DFT results

In3BN2As2 (Cm); PET-MAD-S 1.6 (machine-learned potential); G_Hill 39.14 GPa; E_VRH 102.4 GPa; ν (Hill average) 0.308; longitudinal sound velocity vl (polycrystalline) 4.803 km s⁻¹; polycrystalline transverse sound velocity 2.529 km s⁻¹; Debye temperature derived from elastic moduli 320.8 K
La-Pt-Cu compound LaPt2Cu2 (P4/mmm); MACE-MPA-0 (machine-learned potential); G_Hill 23.26 GPa; E_VRH 64.95 GPa; elastic stiffness coefficient c11 150.3 GPa; elastic stiffness coefficient c12 43.50 GPa; elastic stiffness coefficient c13 108.5 GPa; elastic stiffness coefficient c33 195.8 GPa
Bi2O2Se (I4/mmm); PET-OMAD-S (machine-learned potential); G_Hill 30.35 GPa; E_VRH 81.26 GPa; elastic stiffness coefficient c11 180.4 GPa; elastic stiffness coefficient c12 63.35 GPa; elastic stiffness coefficient c13 35.44 GPa; elastic stiffness coefficient c33 139.1 GPa; vs expt.: Young's modulus 59.9 GPa
Ag4I3Cl (Pm-3m); vdW-DF3-opt2; G_Hill 12.32 GPa; E_VRH 33.76 GPa; frequency of the highest optical mode at Γ in the computed cell 119.4 cm-1; ν (Hill average) 0.371; longitudinal sound velocity vl (polycrystalline) 3.002 km s⁻¹; polycrystalline transverse sound velocity 1.360 km s⁻¹
mercury zinc telluride (HgZn3Te4) (P3m1); PET-OMAD-S (machine-learned potential); G_Hill 18.57 GPa; E_VRH 49.07 GPa; elastic stiffness coefficient c11 69.80 GPa; elastic stiffness coefficient c12 36.34 GPa; elastic stiffness coefficient c13 27.09 GPa; elastic stiffness coefficient c33 91.35 GPa
strontium scandium indium oxide (SrScInO4) (Cmc21); SevenNet-l3i5 (machine-learned potential); G_Hill 61.06 GPa; E_VRH 157.2 GPa; frequency of the highest optical mode at Γ in the computed cell 604.3 cm-1; energy relative to the composition-weighted average of SrSc2O4 and SrIn2O4 in their Cmcm forms 13.78 meV/atom; ν (Hill average) 0.287; longitudinal sound velocity vl (polycrystalline) 6.100 km s⁻¹
Y-Sc-Zn compound Y2ScZn (P4mm); PET-OMat-S (machine-learned potential); G_Hill 27.86 GPa; E_VRH 69.97 GPa; elastic stiffness coefficient c11 77.34 GPa; elastic stiffness coefficient c12 35.23 GPa; elastic stiffness coefficient c13 33.30 GPa; elastic stiffness coefficient c33 71.78 GPa
tantalum titanium nitride (TaTiN) (P-3m1); PET-MAD-S 1.6 (machine-learned potential); G_Hill 103.8 GPa; E_VRH 264.6 GPa; elastic stiffness coefficient c11 349.4 GPa; elastic stiffness coefficient c12 100.4 GPa; elastic stiffness coefficient c13 124.4 GPa; elastic stiffness coefficient c33 361.9 GPa
ScCdPt4 (F-43m); MACE-MPA-0 (machine-learned potential); G_Hill 50.19 GPa; E_VRH 136.4 GPa; elastic stiffness coefficient c11 209.5 GPa; elastic stiffness coefficient c12 137.1 GPa; elastic stiffness coefficient c44 62.45 GPa; ν (Hill average) 0.359
Na2CdOTe (P4/mmm); GGA-PBEsol; G_Hill 29.04 GPa; E_VRH 73.38 GPa; elastic stiffness coefficient c11 87.42 GPa; elastic stiffness coefficient c12 15.76 GPa; elastic stiffness coefficient c13 40.08 GPa; elastic stiffness coefficient c33 113.3 GPa
Cs3TeO4F (P-43m); GGA-PBEsol; G_Hill 9.03 GPa; E_VRH 24.01 GPa; elastic stiffness coefficient c11 31.85 GPa; elastic stiffness coefficient c12 19.18 GPa; elastic stiffness coefficient c44 11.47 GPa
cubic InN; GGA-PBEsol; G_Hill 52.83 GPa; E_VRH 140.2 GPa; elastic stiffness coefficient c11 172.4 GPa; elastic stiffness coefficient c12 116.2 GPa; elastic stiffness coefficient c44 80.57 GPa; ν (Hill average) 0.327
V-Ir-Al compound VIrAl2 (P4/mmm); PET-OMAD-S (machine-learned potential); G_Hill 32.47 GPa; E_VRH 91.74 GPa; elastic stiffness coefficient c11 187.5 GPa; elastic stiffness coefficient c12 179.6 GPa; elastic stiffness coefficient c13 159.6 GPa; elastic stiffness coefficient c33 206.1 GPa
Mo3AsP2 (P-62c); PET-OMat-S (machine-learned potential); G_Hill 130.5 GPa; E_VRH 322.1 GPa; frequency of the highest optical mode at Γ in the computed cell 418.1 cm-1; energy relative to the composition-weighted average of MoP and MoAs in their P-6m2 forms 16.79 meV/atom; ν (Hill average) 0.234; longitudinal sound velocity vl (polycrystalline) 6.949 km s⁻¹
CaZnAsF (P4/nmm); GGA-PBEsol; G_Hill 33.35 GPa; E_VRH 85.45 GPa; elastic stiffness coefficient c11 148.7 GPa; elastic stiffness coefficient c12 24.43 GPa; elastic stiffness coefficient c13 39.17 GPa
HIrS2 (R3m); MACE-MPA-0 (machine-learned potential) (remark: doubtful: it relaxed to a cell whose proportions differ from the given one's by over 8%); G_Hill 17.50 GPa; E_VRH 46.01 GPa; elastic stiffness coefficient c11 151.6 GPa; elastic stiffness coefficient c12 56.88 GPa; elastic stiffness coefficient c13 6.76 GPa; elastic stiffness coefficient c33 36.30 GPa
hafnium palladium oxide (HfPd2O6) (P-31m); MACE-MPA-0 (machine-learned potential); G_Hill 79.47 GPa; E_VRH 210.3 GPa; elastic stiffness coefficient c11 310.8 GPa; elastic stiffness coefficient c12 156.3 GPa; elastic stiffness coefficient c13 160.6 GPa; elastic stiffness coefficient c33 226.8 GPa
Ti-Zn-Al compound Ti2ZnAl3 (P63/mmc); PET-OMAD-S (machine-learned potential); G_Hill 78.62 GPa; E_VRH 191.0 GPa; elastic stiffness coefficient c11 225.3 GPa; elastic stiffness coefficient c12 46.81 GPa; elastic stiffness coefficient c13 61.49 GPa; elastic stiffness coefficient c33 214.8 GPa
cadmium zinc telluride (Cd4ZnTe5) (Imm2); PET-MAD-S 1.6 (machine-learned potential); G_Hill 14.32 GPa; E_VRH 38.31 GPa; ν (Hill average) 0.338; longitudinal sound velocity vl (polycrystalline) 3.208 km s⁻¹; polycrystalline transverse sound velocity 1.589 km s⁻¹; Debye temperature derived from elastic moduli 164.3 K
Na2ThBr3Cl3 (P31m); HSE06+D3(BJ); G_Hill 7.43 GPa; E_VRH 19.06 GPa; frequency of the highest optical mode at Γ in the computed cell 272.5 cm-1; energy relative to the composition-weighted average of Na2ThBr6 and Na2ThCl6 in their P-31m forms 0.656 meV/atom; ν (Hill average) 0.283
Ti-Nb-Al compound Ti2NbAl3 (P-3m1); PET-OMAD-S (machine-learned potential); G_Hill 56.44 GPa; E_VRH 145.5 GPa; elastic stiffness coefficient c11 197.7 GPa; elastic stiffness coefficient c12 109.5 GPa; elastic stiffness coefficient c13 30.19 GPa; elastic stiffness coefficient c33 299.2 GPa
Cd4Hg2SSe5 (P3m1); Stillinger-Weber (force field); G_Hill 27.75 GPa; E_VRH 71.15 GPa; elastic stiffness coefficient c11 93.52 GPa; elastic stiffness coefficient c12 36.31 GPa; elastic stiffness coefficient c13 33.04 GPa; elastic stiffness coefficient c33 98.18 GPa
FrLaO2 (P63/mmc); GGA-PBEsol; G_Hill 29.48 GPa; E_VRH 77.82 GPa; elastic stiffness coefficient c11 152.9 GPa; elastic stiffness coefficient c12 59.59 GPa; elastic stiffness coefficient c13 33.90 GPa
Cs4OI2 (I4/mmm); GGA-PBEsol; G_Hill 4.25 GPa; E_VRH 11.32 GPa; elastic stiffness coefficient c11 23.53 GPa; elastic stiffness coefficient c12 3.80 GPa; elastic stiffness coefficient c13 5.82 GPa; elastic stiffness coefficient c33 22.39 GPa
strontium thallium tantalum oxide (Sr2TlTaO6) (Fm-3m); GGA-PBEsol (remark: doubtful: two programs disagree under PBEsol); G_Hill 28.89 GPa; E_VRH 81.40 GPa; ν (Hill average) 0.409; longitudinal sound velocity vl (polycrystalline) 4.944 km s⁻¹; polycrystalline transverse sound velocity 1.944 km s⁻¹; Debye temperature derived from elastic moduli 270.5 K
zirconium zinc nitride (Zr2ZnN) (R-3m); PET-MAD-S 1.6 (machine-learned potential); G_Hill 78.39 GPa; E_VRH 190.8 GPa; elastic stiffness coefficient c11 264.9 GPa; elastic stiffness coefficient c12 59.26 GPa; elastic stiffness coefficient c13 71.75 GPa; elastic stiffness coefficient c33 128.9 GPa
Nb-Rh-Cd compound NbRh3Cd2 (P4/mmm); HSE; G_Hill 65.52 GPa; E_VRH 173.8 GPa; elastic stiffness coefficient c11 251.7 GPa; elastic stiffness coefficient c12 165.1 GPa; elastic stiffness coefficient c13 123.4 GPa; elastic stiffness coefficient c33 200.8 GPa
barium silver arsenide (Ba2AgAs) (R-3m); PET-MAD-S 1.6 (machine-learned potential); G_Hill 13.15 GPa; E_VRH 33.65 GPa; elastic stiffness coefficient c11 48.70 GPa; elastic stiffness coefficient c12 16.99 GPa; elastic stiffness coefficient c13 18.58 GPa; elastic stiffness coefficient c33 29.56 GPa
W4Ti3 (R3m); EAM (force field); G_Hill 93.78 GPa; E_VRH 243.6 GPa; elastic stiffness coefficient c11 348.9 GPa; elastic stiffness coefficient c12 142.3 GPa; elastic stiffness coefficient c13 118.7 GPa; elastic stiffness coefficient c33 356.9 GPa
Pb6Se5 (C2/m); PET-OMat-S (machine-learned potential); G_Hill 14.14 GPa; E_VRH 36.80 GPa; frequency of the highest optical mode at Γ in the computed cell 137.7 cm-1; ν (Hill average) 0.301; longitudinal sound velocity vl (polycrystalline) 2.501 km s⁻¹; polycrystalline transverse sound velocity 1.334 km s⁻¹
tungsten hafnium titanium oxide (WHfTiO6) (P1); PET-OMat-S (machine-learned potential); G_Hill 13.27 GPa; E_VRH 35.21 GPa; frequency of the highest optical mode at Γ in the computed cell 911.3 cm-1; energy relative to the composition-weighted average of WTi2O6 and WHf2O6 in their C2 forms 10.73 meV/atom; ν (Hill average) 0.327; longitudinal sound velocity vl (polycrystalline) 3.382 km s⁻¹
aluminum indium oxide (AlIn3O6) (R3); SevenNet-0 (machine-learned potential); G_Hill 64.18 GPa; E_VRH 169.8 GPa; elastic stiffness coefficient c11 278.1 GPa; elastic stiffness coefficient c12 141.5 GPa; elastic stiffness coefficient c13 103.7 GPa; elastic stiffness coefficient c33 212.4 GPa